Calculated properties

Q: What does r2SCAN+rVV10 give for monoclinic C₁₃H₁₈F₃NO₄ (space group P2₁)?
A: The CBM effective mass is 12.00 m_e.

Q: What does r2SCAN give for trigonal SrRh₂O₆ (space group P-31m)?
A: The CBM effective mass is 3.00 m_e.

Task: estimate the r2SCAN result for tetragonal RbAlF₄ (space group P4/mmm).
Answer: CBM effective mass 0.51 m_e

Task: estimate the r2SCAN result for K2ThMo3O12 (space group C2/c).
Answer: CBM effective mass 6.50 m_e